We ran vdW-DF-cx on zinc-blende AlN (+1.12% shear strain between [110] and [001]) and found that its calculated band-gap energy is 3.2 eV. In the lab, unstrained AlN (zincblende, F-43m) shows a band gap of 5.4 eV (indirect).